First-principles data

With r2SCAN, we obtain for diffusion of the pair of substitutional Cl and a vacancy on Cu sites along the Σ5 (310)[001] symmetric tilt grain boundary in θ-CuAl2 (remark: not checked against measurements; the defect's lowest form includes an antisite, and might come apart) a defect formation energy at the boundary minus that of the same defect in bulk CuAl2 of -0.86 eV.